DFT results

rev-vdW-DF2 predicts that SiCl3 adsorbed on a PtSi(011) slab (axes b < a < c), Si-terminated and precovered with 10.1 Pt per nm² (1.58 nm² cell) (remark: an adsorbed state may be short-lived) has a closest Cl(ads)–Pt(surf) contact of 2.46 Å, a closest Si(ads)–Pt(surf) contact of 2.31 Å and a maximum Cl–Si bond distance in the adsorbate of 2.31 Å.

transition-state theory with Eckart tunneling on PW6B95-D3(BJ)//ωB97X-D3(BJ) predicts that the gas-phase conversion of the N,N'-dimethylacetamidinate complex Rh(Me-amd)(CO)2 to RhH(Me-amd)(CH3O)(CO)2 by oxidative addition of CH3OH (Me-amd: N,N'-dimethylacetamidinate) (remark: the same calculation in ωB97M-V missed its lab check on rates; may be far slower at low pressure) has a common logarithm of the high-pressure limiting rate coefficient in cm³ molecule⁻¹ s⁻¹ at 100 °C of -39.9, a common logarithm of the high-pressure limiting rate coefficient in cm³ molecule⁻¹ s⁻¹ at 200 °C of -34.6, a common logarithm of the high-pressure limiting rate coefficient in cm³ molecule⁻¹ s⁻¹ at 300 °C of -31.1 and a common logarithm of the high-pressure limiting rate coefficient in cm³ molecule⁻¹ s⁻¹ at 400 °C of -28.6.

DFT-r2SCAN gives a Ga atom (neighbours O at 1.87, 1.88, 1.92, 1.96 and 2.13 Å; nearest metal In at 3.08 Å) in a-InGaO (In:Ga = 1:2) (defect-free, quenched sample 3) (remark: not checked against measurements; a learned potential made the glass) an initial-state Ga 1s core-level shift (CLS) from the mean Ga binding energy in the defect-free film of -0.43 eV.

RPBE predicts that Mo substituting for Si at the Σ5 (310)[001] symmetric tilt grain boundary in fluorite CoSi2 (1.12 solute atoms per nm²) (remark: not checked against measurements; a lower structure may exist) has a lowest segregation energy relative to the same kind of site in bulk CoSi2 (negative if bound) of -0.75 eV.

HSE06 (partly with r2SCAN force constants) + T-matrix predicts that a substitutional cadmium impurity at the aluminum site in aluminium nitride (charge -1) (remark: not checked against measurements; the defect's scattering is probably a little low; a charged defect's resonance can depend on the cell's size; from a small supercell, whose images affect the defect strongly) has a lowest-lying phonon scattering resonance frequency, phase-shift derived, sharp or broad of 3.5 THz.

LAK on r2SCAN geometries predicts that an In atom (bonded to 5 O; to 4 O without the defect; 2.59 Å from the defect) at an O vacancy holding two H (charge +2; as one H on metal and a hydroxyl; the missing O was bonded to 2 In and 2 Zn; nearest metals Zn at 2.2 Å, In at 2.2 Å, Zn at 2.3 Å, In at 2.6 Å and In at 2.9 Å) in a-InZnO (In:Zn = 2:1) (remark: such values missed their lab check, which had only other elements; a learned potential made the glass; includes a lasting rearrangement of the glass) has a C_Q(¹¹⁵In) of -281 MHz.

HSE06 on r2SCAN geometries predicts that BP (space group F-43m) doped with 6.7×10²⁰ cm⁻³ Te occupying 1.56% of the P sublattice (periodic array of neutral dopants, at the undoped r2SCAN lattice, no spin-orbit coupling) (remark: this method missed its lab check) has a Fermi level relative to the valence band maximum of 2.109 eV, an optical effective mass of electrons m*_opt of 0.369 mₑ and an unscreened Drude plasma energy of 1.58 eV.

RPBE on rescaled rev-vdW-DF2 geometries gives one germanium atom incorporated on the silicon sublattice of Ti5Si3 at 2.6 Å below the Si/Ti-terminated (0001) face (remark: the same calculation in rev-vdW-DF2 missed its lab check on pure metals; reference state: run without spin, though it may be magnetic) a solute segregation energy (zero at the corresponding site 5.1 Å deep, negative where this site is more stable) of 0.01 eV.